Calculated properties

With HSE03+SOC, we obtain for HfRh (Pmma) a theoretical band gap of 0.0 eV. In experiments on HfRh (phase not stated), the band gap is 0 eV (a metal, no gap).

With TASK, we obtain for half-Heusler NbIrGe (F-43m) a theoretical band gap of 1.0 eV.

Calculations on SrCaS2 (P4/mmm) (under biaxial strain of +3% in the (001) plane) with HSE06 hybrid DFT yield a theoretical band gap of 3.5 eV.

Calculations on Cu4Zn2Si2Se5S3 (P1) ([001]–[100] shear strain: +6.75%) with evGW0@PBEsol yield a theoretical band gap of 1.8 eV.

With DFT-LDA, we obtain for InGa6P7 (R3m) (+1% biaxial strain in the (0001) plane) a theoretical band gap of 1.0 eV.

Calculations on KVBr5Cl (Imm2) with DFT-LDA yield a theoretical band gap of 0.3 eV.

Calculations on MgTaNi2 (P4/mmm) with mBEEF yield a theoretical band gap of 0.0 eV.

Calculations on Pt3Rh (Pm-3m) (at p = 6 GPa) with DFT (PBEsol) yield a theoretical band gap of 0.0 eV.